With PET-MAD-S 1.6 (machine-learned potential), we obtain for a KLaS₂(112̄0) slab (R3̄m) (film thickness 4.2 Å) a surface energy σ of 0.6 J m⁻².
Calculations on HfAsP (P4/nmm) with r²SCAN yield an E_f of -0.9 eV atom⁻¹.
With PBEsol, we obtain for Ag₂Cu₃ (R3̄m) a minimum optical phonon frequency ω_min at the Γ point (imaginary modes negative) of 52.54 1/cm.
Calculations on FeIn2O4 (I41/amd) with PBEsol yield an a of 6.330 Å and a c-axis length of 8.955 Å.
With r²SCAN, we obtain for Zr₈Cu₂FeNi (P422) a crystal density of 7.207 g cm⁻³, an average nearest-neighbor distance of 2.709 Å, an a of 6.505 Å, a c-axis length of 5.290 Å, a mean bond length at the Ni site for 10-fold coordination of 2.765 Å and a mean bond length at the Fe site for 10-fold coordination of 2.722 Å.
Calculations on ordered Hf₀.₂₅Zr₀.₇₅TiMnRu (P4̄3m) with r²SCAN (remark: doubtful) yield a magnetization M of 0.2 μB/atom.
Calculations on an atomically thin sheet of HfZr₂Se₃Te₃ (Cm) (2-layer) with optB86b-vdW yield a density of states within about 0.2 eV of the Fermi energy of 0.215 states/eV per atom.
Calculations on a Tl₂MnSnCl₆(101̄0) slab (R3̄) (film thickness 8.6 Å) with PBEsol (remark: not the ground state) yield a max. atomic spin moment m_s of 4.245 μ_B.
With PBEsol, we obtain for NaAg₃ZrSeS₃ (R3m) a hole effective mass m_h* harmonically averaged over directions of 0.681 m_0, an isotropic shear modulus μ (Hill approximation) of 13.71 GPa, a Hill Young's modulus E_H of 36.70 GPa, a maximum phonon frequency at Γ (simulation cell) of 371.7 1/cm, a ΔH_mix relative to NaAg₃ZrSe₄ (P4̄3m) and NaAg₃ZrS₄ (P4̄3m) of -1.811 meV/atom and a ν (Hill average) of 0.339.
Calculations on KAgC2 (P4/mmm) with LDA yield a calculated maximum bandgap in the neighbourhood of the Fermi energy of 2.275 eV and a calculated energy separation between the highest filled and lowest empty states of 2.275 eV.
With HISS, we obtain for a neutral missing Pd atom (v_Pd) in PdNiIn₄ (Fmmm) (cell size N_atoms = 24) a density of states within about 0.4 eV of the Fermi energy of 0.328 states/eV per atom.
With r²SCAN, we obtain for an As substitutional on Si (As_Si) in TiPdSi (Pnma) (sublattice concentration 1/16) an a of 6.341 Å, a unit cell dimension b of 3.773 Å, a c-axis length of 7.396 Å, a ⟨d_NN⟩ (dopant site, 9-fold coordination) of 2.617 Å and a change in average atomic volume of 0.346 %.
With HSE06+D3(BJ), we obtain for a sheet of AgC4N3 (Ima2) (1 layer) a CBM effective mass of 2.50 m_0.
Calculations on BaCaRu₃O₁₀ (Cm) with SevenNet-0 (machine-learned potential) yield a V/N of 14 Å3/atom.
Calculations on ordered ZnS₀.₆Se₀.₄ (Imm2) with r²SCAN yield an E_f of -0.9 eV atom⁻¹.
Calculations on Au substituting for Mo (11-fold site) in Mo3Al8 (C2/m) (11.1% Au) with r2SCAN+SOC yield a density of states within about 0.4 eV of the Fermi energy of 0.251 states/eV per atom.